- Ru (space group #194), Ir solute–vacancy exchange jump into a neighboring Ru site, jump vector (0.33, 0.67, 0.5) in fractional coordinates, jump length 2.64 Å: RPBE + a wind-force scattering model (remark: the same calculation in r2SCAN missed its lab check; its sign is often wrong in transition metals) electron-wind coefficient K, the wind's effective charge times the resistivity (negative if pushed along the electron flow) (current along the jump) 98 μΩ cm
- Ir (space group #225), Ga solute–vacancy exchange jump into a neighboring Ir site, jump vector (0, 0.5, 0.5) in fractional coordinates, jump length 2.72 Å: r2SCAN + a wind-force scattering model (remark: this method missed its lab check; its sign is often wrong in transition metals) electron-wind coefficient K, the wind's effective charge times the resistivity (negative if pushed along the electron flow) (current along the jump) 42 μΩ cm
- Au (space group #225), Co solute–vacancy exchange jump into a neighboring Au site, jump vector (0, 0.5, 0.5) in fractional coordinates, jump length 2.92 Å: r2SCAN + a wind-force scattering model (remark: this method missed its lab check; rough, as its electronic state may switch along the path; two electronic states nearly tie, and the other would give another value; the functionals differ widely) electron-wind coefficient K, the wind's effective charge times the resistivity (negative if pushed along the electron flow) (current along the jump) -34 μΩ cm
- Ti5Si3 (space group #193), vacancy-mediated Si self-diffusion jump, jump vector (-0.22, 0, 0.5) in fractional coordinates, jump length 3.02 Å: r2SCAN + a wind-force scattering model (remark: this method missed its lab check; may be far off, as the crystal has few carriers; not relaxed in its magnetic state; its sign is often wrong in transition metals) electron-wind coefficient K, the wind's effective charge times the resistivity (negative if pushed along the electron flow) (current along the jump) -197 μΩ cm, electron-wind coefficient K, the wind's effective charge times the resistivity (negative if pushed along the electron flow) (current along c) -365 μΩ cm, electron-wind coefficient K, the wind's effective charge times the resistivity (negative if pushed along the electron flow) (current across c) 228 μΩ cm
- Cu (space group #225), Mo solute–vacancy exchange jump into a neighboring Cu site, jump vector (0, 0.5, 0.5) in fractional coordinates, jump length 2.53 Å: r2SCAN + a wind-force scattering model (remark: this method missed its lab check; not relaxed in its magnetic state) electron-wind coefficient K, the wind's effective charge times the resistivity (negative if pushed along the electron flow) (current along the jump) -629 μΩ cm
- Al2Y (space group #227), vacancy-mediated Al self-diffusion jump, jump vector (0, -0.25, 0.25) in fractional coordinates, jump length 2.78 Å: LAK + a wind-force scattering model (remark: the same calculation in r2SCAN missed its lab check; its sign is often wrong in transition metals) electron-wind coefficient K, the wind's effective charge times the resistivity (negative if pushed along the electron flow) (current along the jump) -261 μΩ cm
- Al (space group #225), Si solute–vacancy exchange jump into a neighboring Al site, jump vector (0, 0.5, 0.5) in fractional coordinates, jump length 2.83 Å: r2SCAN + a wind-force scattering model (remark: this method missed its lab check) electron-wind coefficient K, the wind's effective charge times the resistivity (negative if pushed along the electron flow) (current along the jump) -295 μΩ cm
- Rh (space group #225), Ta solute–vacancy exchange jump into a neighboring Rh site, jump vector (0, 0.5, 0.5) in fractional coordinates, jump length 2.69 Å: LAK + a wind-force scattering model (remark: the same calculation in r2SCAN missed its lab check; its sign is often wrong in transition metals) electron-wind coefficient K, the wind's effective charge times the resistivity (negative if pushed along the electron flow) (current along the jump) 88 μΩ cm
- W (space group #229), Mo solute–vacancy exchange jump into a neighboring W site, jump vector (0.5, 0.5, 0.5) in fractional coordinates, jump length 2.74 Å: r2SCAN + a wind-force scattering model (remark: this method missed its lab check; the calculated sign isn't robust; its sign is often wrong in transition metals) electron-wind coefficient K, the wind's effective charge times the resistivity (negative if pushed along the electron flow) (current along the jump) -25 μΩ cm
- Mo (space group #229), Ta solute–vacancy exchange jump into a neighboring Mo site, jump vector (0.5, 0.5, 0.5) in fractional coordinates, jump length 2.73 Å: LAK + a wind-force scattering model (remark: the same calculation in r2SCAN missed its lab check; its sign is often wrong in transition metals) electron-wind coefficient K, the wind's effective charge times the resistivity (negative if pushed along the electron flow) (current along the jump) 84 μΩ cm
- Al5Mo (space group #167), vacancy-mediated Al self-diffusion jump, migration path within the Al 18e sublattice, length 2.79 Å, fractional vector [-0.66, -0.34, 0]: PBEsol + a wind-force scattering model (remark: the same calculation in r2SCAN missed its lab check; its sign is often wrong in transition metals) electron-wind coefficient K, the wind's effective charge times the resistivity (negative if pushed along the electron flow) (current along the jump) -28 μΩ cm
- PdSi (space group #62), vacancy-mediated Pd self-diffusion jump, jump vector (-0.01, -0.5, -0.38) in fractional coordinates, jump length 2.91 Å: PBEsol + a wind-force scattering model (remark: the same calculation in r2SCAN missed its lab check; its sign is often wrong in transition metals) electron-wind coefficient K, the wind's effective charge times the resistivity (negative if pushed along the electron flow) (current along the jump) -257 μΩ cm
- Ru2Si (space group #62), vacancy-mediated Ru self-diffusion jump, Ru(4c) → Ru(4c), d = 2.73 Å, jump vector (0.15, 0, -0.35) in units of a, b, c, nearest neighbor Si at 2.45 Å from the initial site and 2.44 Å from the final site: PBEsol + a wind-force scattering model (remark: the same calculation in r2SCAN missed its lab check; the calculated sign isn't robust; its sign is often wrong in transition metals) electron-wind coefficient K, the wind's effective charge times the resistivity (negative if pushed along the electron flow) (current along the jump) 1 μΩ cm
- PtSi (space group #62), vacancy-mediated Si self-diffusion jump, jump vector (-0.5, 0, 0.33) in fractional coordinates, jump length 3.41 Å: r2SCAN + a wind-force scattering model (remark: this method missed its lab check; the crystal distorts easily, so it may depend on the cell; its sign is often wrong in transition metals) electron-wind coefficient K, the wind's effective charge times the resistivity (negative if pushed along the electron flow) (current along the jump) -38 μΩ cm
- TiSi (space group #62), vacancy-mediated Si self-diffusion jump, jump vector (-0.09, 0.5, 0.29) in fractional coordinates, jump length 2.39 Å: r2SCAN + a wind-force scattering model (remark: this method missed its lab check; may be far off, as the crystal has few carriers; its sign is often wrong in transition metals) electron-wind coefficient K, the wind's effective charge times the resistivity (negative if pushed along the electron flow) (current along the jump) -77 μΩ cm, electron-wind coefficient K, the wind's effective charge times the resistivity (negative if pushed along the electron flow) (current along b) 137 μΩ cm, electron-wind coefficient K, the wind's effective charge times the resistivity (negative if pushed along the electron flow) (current along c) -347 μΩ cm
- CuAl (space group #12), vacancy-mediated Cu self-diffusion jump, Cu(2a) → Cu(4i) jump, d = 2.54 Å, fractional displacement (0.11, 0, -0.23), 4i site with nearest neighbor Al at 2.49 Å, β = 125°: RPBE + a wind-force scattering model (remark: the same calculation in r2SCAN missed its lab check) electron-wind coefficient K, the wind's effective charge times the resistivity (negative if pushed along the electron flow) (current along the jump) -103 μΩ cm